## monoclinic Ga$_6$P$_3$As$_2$Sb (Pm, No. 6), neutral missing Ga atom (site 1 of 6), 24-atom cell, from the pure elements
r²SCAN results
remark: doubtful
formation energy: 4.00 eV

## monoclinic Cu$_2$ZnSnO$_4$ (C2/m, No. 12), neutral antisite Zn on the Sn sublattice, 32-atom cell, from the pure elements
PBEsol results
formation energy: 1.87 eV

## tetragonal HfVAl$_2$ (P4/mmm, No. 123), neutral missing vanadium atom, 32-atom cell, from the pure elements
vdW-DF-C09 results
remark: doubtful: it includes the strain energy of another functional's geometry
formation energy: 0.96 eV

## monoclinic Zr$_2$Cu$_2$Ga$_3$ (P2$_1$/m, No. 11), neutral antisite Ga on the Zr sublattice (9-fold site), 28-atom cell, from the pure elements
PBEsol results
formation energy: 2.84 eV

## Sc4GeO8 (C2/m), neutral Sc vacancy (4-fold site), 26-atom cell, from the pure elements
r2SCAN+D3(BJ)-ATM results
remark: doubtful: it includes the strain energy of another functional's geometry
formation energy: 13.24 eV

## tetragonal Hf$_4$RhAu (P4/mmm, No. 123), neutral antisite Hf on the Rh sublattice, 24-atom cell, from the pure elements
mBEEF results
remark: doubtful: it includes the strain energy of another functional's geometry
formation energy: 3.54 eV

## orthorhombic Ti$_2$TaSi$_6$ (C222, No. 21), neutral missing Si atom (10-fold site), 36-atom cell, from the pure elements
r²SCAN results
formation energy: 2.78 eV

## Ti2AgAl3 (P3m1), neutral Al-on-Ag antisite, 24-atom cell, from the pure elements
AM05 results
remark: doubtful: it includes the strain energy of another functional's geometry
formation energy: 0.30 eV